When Bi4TeSeS (P2_1/m) is calculated with r²SCAN+D3(BJ), the mixing enthalpy with respect to R-3m Bi4Se2S and R-3m Bi4Te2S is 3.301 meV atom⁻¹.
We ran PBEsol on BiInAg2Sn (P3m1) and found that its N(E) within ~0.4 eV of EF is 0.382 states/eV per atom.
When In3NPSb (Cm) is calculated with SCAN+rVV10, the N(E) within ~0.4 eV of EF is 0.172 states/eV per atom.
When the (010) surface plane of GaCoZr2 (P2_1/m) (11.3 Å film) is calculated with r²SCAN+rVV10 (remark: doubtful: it includes the strain energy of another functional's geometry), the surface energy γ is 2.1 J m-2.
When the (110) surface of MoPt3 (Pmmm) (9.0 Å film) is calculated with HSE06, the calculated energy band gap is 0.0 eV.
We ran N12 on a substitutional bromine impurity at the oxygen site (site 1 of 2) in MnSr2AsO6 (I4/m) (1 in 24) (remark: doubtful: the moment doesn't fit the electron count, so bands are partly filled on this k-mesh) and found that its calculated E_LUMO − E_HOMO is 0.000 eV.
When an ultrathin sheet of MnCa2I6 (P-31m) (2 layers) is calculated with PBEsol+DMFT, the largest paramagnetic-state d-shell local moment at long times is 4.875 Bohr magnetons and the max. instantaneous d moment is 4.888 Bohr magnetons.
When TlSe-type GaInSe2 is calculated with HSE06, the N(E) within ~0.2 eV of EF is 0.074 states/eV per atom.
When a neutral arsenic vacancy defect in Ta3As (P1) (32-atom cell, As-rich) is calculated with PET-OMAD-S (machine-learned potential), the E_form is 3.3 eV.
When a neutral titanium-on-silicon antisite defect in PtTiSi (P6_3mc) (36-atom cell, from the pure elements) is calculated with r2SCAN, the E_form is 2.0 eV.
We ran r2SCAN on the (100) surface of Pd3Au2AgSn6 (C2/m) (6.6 Å film) and found that its surface energy γ is 0.9 J m-2.
We ran r2SCAN on the (010) surface plane of NaHClBr (Cm) (8.8 Å film) and found that its VBM depth below vacuum is 7.0 eV.
We ran mBEEF on CaSr4S5 (I4/mmm) (remark: doubtful: it includes the strain energy of another functional's geometry) and found that its ΔHf is -2.4 eV/atom.
When a neutral gallium-on-hafnium antisite defect (6-fold site) in GaHf3C2 (P6_3/mmc) (36-atom cell) is calculated with r2SCAN, the mean outward relaxation of the nearest neighbours around the defect is 0.009 Å and the largest displacement of a host atom is 0.044 Å.
When a neutral sulfur-on-magnesium antisite defect in Mg2BaS3 (Immm) (30-atom cell) is calculated with HSE06, the calculated largest Eg near the Fermi energy is 2.827 eV and the calculated E_LUMO − E_HOMO is 2.827 eV.
When a substitutional antimony impurity at the sulfur site in a sheet of SnSSe (1 in 12) is calculated with PBEsol, the total magnetic moment per cell is 1 Bohr magnetons and the maximum local spin moment is 0.237 Bohr magnetons.